Cu2Pd5Te [I4/mmm] / r2SCAN / unscreened plasma energy of free electrons: 2.77 eV / least unscreened plasma energy over polarisations: 2.70 eV / plasmonic quality −ε1/ε2 at 633 nm: 0.43 / sunlight absorbed by an opaque piece: 36 % / daylight through a 10 nm film: 25 % / width of hyperbolic range: 0.00 eV
C14H24Ag2F4O4S4 [P-1] / r2SCAN+rVV10 / computed band gap: 3.8 eV
CoScSb [P-62m] / r2SCAN / net magnetic moment: 0.0 μB/atom
BiAuPd [Cmcm] / r2SCAN / elastic constant (C11): 117 GPa / elastic constant (C12): 105 GPa / elastic constant (C13): 89.3 GPa / elastic constant (C22): 98.9 GPa / elastic constant (C23): 82.2 GPa / elastic constant (C33): 197 GPa
ZnCoGe [P4/nmm] / r2SCAN / unscreened plasma energy of free electrons: 4.84 eV / least unscreened plasma energy over polarisations: 4.77 eV / lowest plasmon: 16.66 eV / sunlight absorbed by an opaque piece: 47 % / daylight through a 10 nm film: 32 % / width of hyperbolic range: 0.00 eV
VFeO4 [Pnc2] / r2SCAN+U shifted to the HSE06 gap / onset of direct absorption at 1 per μm: 3.03 eV / computed onset above band gap: 0.20 eV / onset of direct absorption at 10 per μm: 3.16 eV / direct absorption at 589 nm: 0.00 per μm / efficiency of an ideal solar cell 0.5 μm thick by direct absorption: 3.8 %
CoVZr [Imma] / r2SCAN / mean Bader basin volume (Zr): 14.5 Å³ / mean Bader basin volume (V): 13.3 Å³ / mean Bader basin volume (Co): 17.0 Å³
ordered LaIr2Sn0.5Si1.5 [P-4m2] / r2SCAN / shear modulus: 67.5 GPa / Young's modulus: 179 GPa / Poisson ratio: 0.32 / density: 11.2 g/cm³ / hydrostatic bulk modulus: 168 GPa / universal anisotropy index: 0.09